First-principles data

## WSe2, sheet
PBEsol results
formation energy: -0.58 eV/atom

## TiSiO4 [P2]
WC results
remark: doubtful: it includes the strain energy of another functional's geometry
formation energy: -2.92 eV/atom

## sodium bismuth sulfide (NaBiS2) [Fdd2]
PBEsol results
formation energy: -0.75 eV/atom

## WMo [R-3m]
PBE results
remark: doubtful: it includes the strain energy of another functional's geometry
formation energy: 0.40 eV/atom

## platinum gallium aluminum phosphide (Pt10GaAlP2) [Pmmm]
PBEsol results
formation energy: -0.57 eV/atom

## iron åkermanite (Ca2FeSi2O7)
PBE+U results
formation energy: -3.10 eV/atom

## Si3Ge2Sn [P3m1]
WC results
formation energy: 0.08 eV/atom

## strontium bismuth tin oxide (SrBi2SnO6) [R32]
PW91 results
remark: doubtful: it includes the strain energy of another functional's geometry
formation energy: -1.48 eV/atom